According to r2SCAN, a Ga atom (neighbours O at 1.84, 1.86, 1.87 and 1.89 Å; nearest metal Ga at 2.84 Å; 6.2 Å from the defect) at an O vacancy holding one H (charge 0; as H on metal; the missing O was bonded to 1 In, 1 Ga and 1 Zn; nearest metals Zn at 2.3 Å, Ga at 2.4 Å, In at 2.6 Å, Ga at 2.9 Å and Zn at 3.1 Å) in amorphous InGaZnO_x (In/Ga/Zn molar ratio 1/4/1) (remark: not checked against measurements; a learned potential made the glass; this method's Ga and In couplings were 30 to 70% too small in two measured radicals; the isotropic part lacks core polarization; this form is never the stable one in HSE06) has a ⁶⁹Ga isotropic hyperfine coupling constant of 62.8 MHz, a principal value of A(⁶⁹Ga) with the smallest magnitude of 60.7 MHz, a principal value of A(⁶⁹Ga) with the second-largest magnitude of 61.2 MHz and a ⁶⁹Ga hyperfine principal value (largest in magnitude) of 66.6 MHz. At the LAK on r2SCAN geometries level, a Ga atom (neighbours O at 1.80, 1.83, 1.88 and 1.89 Å; nearest metal Ga at 3.07 Å; 4.41 Å from the defect) at an O vacancy with one H 2.3 Å away (charge 0; as H on metal; the missing O was bonded to 3 Ga; the metals nearest to the vacant site are Ga at 1.6 Å, Ga at 1.7 Å, Ga at 1.9 Å, Zn at 3.2 Å and Ga at 3.3 Å) in amorphous ternary oxide containing gallium and zinc in a mole ratio of 5 to 1 (remark: not checked against measurements; a learned potential made the glass; the isotropic part lacks core polarization; this form is never the stable one in HSE06) shows a ⁶⁹Ga isotropic hyperfine coupling constant of 194 MHz, a principal value of A(⁶⁹Ga) with the smallest magnitude of 186 MHz, a principal value of A(⁶⁹Ga) with the second-largest magnitude of 187 MHz and a ⁶⁹Ga hyperfine principal value (largest in magnitude) of 211 MHz. According to LAK on r2SCAN geometries, a Ga atom (neighbours O at 1.86, 1.99, 2.02 and 2.03 Å; nearest metal Ga at 2.92 Å; 1.67 Å from the defect) with the most spin in its sphere at an O vacancy holding one H (charge 0; as H on metal; the missing O was bonded to 3 Ga; nearest metals Ga at 1.5 Å, Ga at 1.7 Å, Ga at 2.7 Å, Ga at 2.8 Å and Ga at 3.4 Å) in a-Ga$_{2}$O$_{3}$ (remark: not checked against measurements; a learned potential made the glass; the isotropic part lacks core polarization; this form is never the stable one in HSE06) has a ⁶⁹Ga isotropic hyperfine coupling constant of 2549 MHz, a principal value of A(⁶⁹Ga) with the smallest magnitude of 2475 MHz, a principal value of A(⁶⁹Ga) with the second-largest magnitude of 2478 MHz and a ⁶⁹Ga hyperfine principal value (largest in magnitude) of 2692 MHz.